Simulation summary

Within r2SCAN, the (001) facet of Y4Fe2O9 (yttrium iron oxide) [P2_1/c] (remark: may be polar) is found to have a surface formation energy of 1.2 J m⁻². The (01-11) facet of LaAl2Ge2 (lanthanum aluminum germanide) [P-3m1] was studied in r2SCAN, where its surface formation energy equals 0.7 J m⁻². Within r2SCAN, the (100) facet of inverse perovskite La3InN is found to have a surface formation energy of 0.9 J m⁻². Within r2SCAN, the (310) surface of Mg3ZnO4 [Pm-3m] is found to have a surface formation energy of 1.5 J m⁻². The (02-21) facet of BaZnO2 (barium zinc oxide) [P3_121] was studied in PBEsol, where its surface formation energy equals 0.8 J m⁻². The (11-26) surface of TlBa2NbO6 [R-3] was studied in r2SCAN (remark: may be polar), where its surface formation energy equals 1.2 J m⁻². Within r2SCAN, the (10-13) facet of NdBeB2ON3 [P31c] is found to have a surface formation energy of 1.6 J m⁻². Within r2SCAN+rVV10, the (100) facet of Sr8Sb5Br [I-4] (remark: perhaps lowered by a distortion) is found to have a surface formation energy of 0.7 J m⁻². Within r2SCAN+rVV10, the (013) facet of SiH2S [Amm2] is found to have a surface formation energy of 0.2 J m⁻². Within r2SCAN, the (221) facet of L12 Ag3Au [Pm-3m] is found to have a surface formation energy of 1.0 J m⁻². Within r2SCAN+rVV10, the (111) surface of Cd6GeTe8 [F-43m] is found to have a surface formation energy of 0.3 J m⁻². The (0001) facet of Ca7Cd4Sb4Te5 [R-3m] was studied in r2SCAN+rVV10, where its surface formation energy equals 0.6 J m⁻². The (101) facet of CrB-type ScSi was studied in r2SCAN, where its surface formation energy equals 1.3 J m⁻². The (131) facet of NaSrInO3 (sodium strontium indium oxide) [C2/m] was studied in r2SCAN, where its surface formation energy equals 0.6 J m⁻². Within r2SCAN, the (011) facet of Rb2CaZn2Si2H10 [P-1] is found to have a surface formation energy of 0.2 J m⁻². Within r2SCAN, the (101) facet of Pb16HgZr15O48 (lead mercury zirconium oxide) [P1] (remark: perhaps lowered by a distortion) is found to have a surface formation energy of 0.8 J m⁻². The (10-10) facet of Sc-W-Mo compound ScW2Mo [P3m1] was studied in r2SCAN, where its surface formation energy equals 2.5 J m⁻². The (103) facet of CsZr2N3 (cesium zirconium nitride) [I4/mmm] was studied in r2SCAN, where its surface formation energy equals 0.8 J m⁻². The (10-14) facet of Rh2ZnTe (rhodium zinc telluride) [R-3m] was studied in r2SCAN, where its surface formation energy equals 1.0 J m⁻². The (211) surface of CaB6 [Pm-3m] was studied in r2SCAN+rVV10, where its surface formation energy equals 2.5 J m⁻². Within r2SCAN, the (310) surface of ScTiN [Cmmm] is found to have a surface formation energy of 1.9 J m⁻². The (10-12) facet of Mn5Si3-type Y5Si3 was studied in r2SCAN, where its surface formation energy equals 1.2 J m⁻². The (110) facet of Mg2ZnF6 (magnesium zinc fluoride) [P4_2/mnm] was studied in r2SCAN, where its surface formation energy equals 0.7 J m⁻². Within r2SCAN, the (11-20) facet of TlAgO2 (thallium silver oxide) [R-3m] is found to have a surface formation energy of 0.6 J m⁻². The (01-12) facet of Cu-Al compound Cu2Al3 [P-3m1] was studied in r2SCAN, where its surface formation energy equals 1.1 J m⁻². The (21-30) facet of Au-In-Bi compound Au2InBi2 [P6_3/mmc] was studied in r2SCAN+rVV10, where its surface formation energy equals 0.6 J m⁻². Within r2SCAN, the (100) surface of VS [P63/mmc] is found to have a surface formation energy of 1.3 J m⁻². The (100) facet of Al3AsS3 [Cmc2_1] was studied in r2SCAN+rVV10, where its surface formation energy equals 0.8 J m⁻². Within PBEsol, the (201) surface of ScTiTaOs4Al [P4/mmm] is found to have a surface formation energy of 3.2 J m⁻². The (0001) facet of Au5Bi2Sb4 (gold bismuth antimonide) [P-3m1] was studied in r2SCAN+D4, where its surface formation energy equals 0.5 J m⁻². The (001) facet of Ca-Pt-Ga compound Ca2PtGa3 [Cm] was studied in r2SCAN, where its surface formation energy equals 0.8 J m⁻². The (10-12) surface of LiCu3 [P63/mmc] was studied in r2SCAN, where its surface formation energy equals 1.3 J m⁻².